Simulation summary

- ordered AlP₀.₂₅As₀.₂₅Sb₀.₅ (space group I4̄): MACE-MPA-0 (machine-learned potential) formation enthalpy -0.33 eV/atom
- ReSnTe₄ (space group P3m1): LDA (remark: doubtful: it includes the strain energy of another functional's geometry) formation enthalpy 0.17 eV/atom
- Ni5Li4Ga (space group P4/m): PBEsol (remark: doubtful: it includes the strain energy of another functional's geometry) formation enthalpy 0.01 eV/atom
- Li4MnCo3O8 (space group R-3m): PBE formation enthalpy -1.59 eV/atom
- Si₅C₃ (space group P4̄3m): PBEsol formation enthalpy 0.16 eV/atom
- lead zirconate (PbZrO₃) (space group I4/m): PBEsol formation enthalpy -2.50 eV/atom
- W₃P (space group I4̄2m): PBE (remark: doubtful: it includes the strain energy of another functional's geometry) formation enthalpy -0.12 eV/atom
- bismuth indate (BiInO₃) (space group R3̄): SevenNet-0+D3(BJ) (machine-learned potential) formation enthalpy -1.48 eV/atom